* the reaction SiH3N(CH3)2* → SiH2N(CH3)2* + H* on Si-terminated TaSi2(10-12) precovered with 7.9 Cl per nm², 1.53 nm² cell: harmonic transition-state theory on optB88-vdW//rev-vdW-DF2 (remark: the same calculation in rev-vdW-DF2 missed its lab check on clean surfaces' barriers; the layer has a lower arrangement that the search missed; the surface itself rearranges; the layer rearranges into a higher form than its reference, and a lower one may exist; may include a further rebuilding of the surface; any barrier to entering the layer is left out; may be too fast, as any rise to the separated fragments isn't counted) log10 of the reactive uptake coefficient at 300 °C, excluding site blocking by the layer -2.7
* elementary step HCHO* → HCO* + H* on Cl-covered Rh(111) with 6.0 preadsorbed Cl atoms per nm², periodic surface cell of 1.01 square nanometres: harmonic transition-state theory on r2SCAN+rVV10//rev-vdW-DF2 (remark: the same calculation in rev-vdW-DF2 missed its lab check on clean surfaces' barriers; any barrier to entering the layer is left out; the slab's lower magnetic state isn't used) log10 of the reactive uptake coefficient at 300 °C, excluding site blocking by the layer 0.0
* reaction Ru(acac)3* → Ru(acac)2* + acac* on Al-terminated RuAl(100) precovered with 11.2 H per nm², 1.61 nm² cell, acac: acetylacetonate: harmonic transition-state theory on RPBE//rev-vdW-DF2 (remark: any barrier to entering the layer is left out; may be too fast, as any rise to the separated fragments isn't counted) log10 of the reactive uptake coefficient at 300 °C, excluding site blocking by the layer 0.0
* MoO₂Cl₂(ads) → MoOCl₂(ads) + O(ads) on Mo(110) at a CO precoverage of 7.1 nm⁻², periodic surface cell of 1.12 square nanometres: harmonic transition-state theory on rev-vdW-DF2 (remark: this method missed its lab check on clean surfaces' barriers; may be too fast, as any rise to the separated fragments isn't counted) log10 of the reactive uptake coefficient at 300 °C, excluding site blocking by the layer 0.0